We ran r²SCAN on monoclinic NbW<sub>4</sub>Mo (space group C2/m, no. 12) and found that its volume per atom is 16.1 Å^3/atom.